DFT results

Ca2Pd3As3 (Immm) / r2SCAN meta-GGA / cell volume per atom 19.8 Å³/atom
LaY2MgC (P4/mmm) / r2SCAN meta-GGA / 5d orbital population per La atom (occupied states) 2.4 / band center ε_5d − EF of occupied La states -1.30 eV / 4f orbital population per La atom (occupied states) 0.1 / band center ε_4f − EF of occupied La states -1.09 eV / 4d orbital population per Y atom (occupied states) 2.0 / band center ε_4d − EF of occupied Y states -1.38 eV
CaAg2(SeO3)2 (C2/m) / HSE06 hybrid DFT / calculated electronic band gap 3.60 eV
Y2Rh5InAl2 (P4/mbm) / r2SCAN meta-GGA / reflectivity (450 nm) 44 % / reflectivity (550 nm) 56 % / reflectivity (633 nm) 60 % / reflectivity (650 nm) 61 %
FrNiGaF6 (Imma) / r2SCAN+U / 3d orbital population per Ni atom (occupied states) 8.1 / VBM-referenced center of mass of the occupied Ni 3d partial DOS -1.64 eV / 4s orbital population per Ga atom (occupied states) 0.4 / VBM-referenced center of mass of the occupied Ga 4s partial DOS -6.96 eV / 4p orbital population per Ga atom (occupied states) 0.6 / VBM-referenced center of mass of the occupied Ga 4p partial DOS -4.91 eV
Cr5NiIr6 (Immm) / r2SCAN meta-GGA / electric field gradient (EFG) Vzz at nickel nuclei -0.91 ×10²¹ V/m² / ηQ(Ni) 0.33 / magnitude of CQ(Ni) 3.55 MHz / max. NQR freq. (Ni) 1.81 MHz
LaIr2GaGe (P4/nmm) / r2SCAN meta-GGA / minimum iridium–germanium bond distance d_min 2.49 Å / minimum iridium–gallium bond distance d_min 2.55 Å / minimum lanthanum–iridium bond distance d_min 3.21 Å
C4H14Br2N2 (P2_1/c) / r2SCAN+rVV10 / elastic stiffness C46 -2.4 GPa